ordered Hf0.25Zr0.5Ti0.25O2 (space group I-42m, tetragonal), neutral missing zirconium atom (v_Zr), supercell size: 24 atoms by PBEsol => mean outward shift of the defect site's first shell of neighbours 0.424 Å, largest shift of a host atom 1.252 Å
InGaAlAs3 (space group P1, triclinic), neutral missing aluminum atom (v_Al) (site 2 of 2), supercell size: 24 atoms by PBEsol => mean outward shift of the defect site's first shell of neighbours -0.262 Å, largest shift of a host atom 0.622 Å
ordered Al0.5Ga0.5P0.5As0.5 (space group Pmm2, orthorhombic), neutral arsenic on the phosphorus site (As_P), supercell size: 32 atoms by PBEsol => mean outward shift of the defect site's first shell of neighbours 0.066 Å, largest shift of a host atom 0.069 Å
InSbSeTe2 (space group Cm, monoclinic), neutral tellurium on the selenium site (Te_Se) (3-fold site), supercell size: 30 atoms by PBE+D3(BJ) => mean outward shift of the defect site's first shell of neighbours 0.074 Å, largest shift of a host atom 0.081 Å
Ga3AlO6 (space group Cm), neutral O vacancy (site 4 of 6), 30-atom cell by PBE (remark: doubtful: the result may have an error that comes from the set-up or the analysis) => mean outward shift of the defect site's first shell of neighbours -0.085 Å
ordered YSc0.5In0.5N2 (space group R3m, rhombohedral), neutral scandium on the indium site (Sc_In), supercell size: 32 atoms by PBEsol => mean outward shift of the defect site's first shell of neighbours -0.049 Å, largest shift of a host atom 0.059 Å
RuRhAl2 (space group Pm), neutral Al vacancy (site 6 of 6), 24-atom cell by PBE => mean outward shift of the defect site's first shell of neighbours -0.024 Å, largest shift of a host atom 0.058 Å
NiAl5 (space group Cmmm, orthorhombic), neutral aluminum on the nickel site (Al_Ni), supercell size: 36 atoms by PBE => mean outward shift of the defect site's first shell of neighbours 0.066 Å, largest shift of a host atom 0.077 Å
calcite-type gallium borate, neutral missing oxygen atom (v_O), supercell size: 40 atoms by PBEsol => mean outward shift of the defect site's first shell of neighbours -0.107 Å, largest shift of a host atom 0.424 Å
ordered Zr0.75Hf0.25O2 (space group Amm2, orthorhombic), neutral missing zirconium atom (v_Zr) (site 1 of 2), supercell size: 24 atoms by PBEsol => mean outward shift of the defect site's first shell of neighbours 0.055 Å, largest shift of a host atom 0.303 Å
Mg4MnO5 (space group R-3m), neutral O vacancy (site 2 of 3), 40-atom cell by PBE => mean outward shift of the defect site's first shell of neighbours -0.007 Å, largest shift of a host atom 0.059 Å
Al6PAs5 (space group P3m1), neutral Al vacancy (site 1 of 6), 36-atom cell by LDA => mean outward shift of the defect site's first shell of neighbours -0.276 Å, largest shift of a host atom 0.296 Å